InAs (space group P4/nmm, #129) / r²SCAN+rVV10 / net spin moment 0.0 μ_B/atom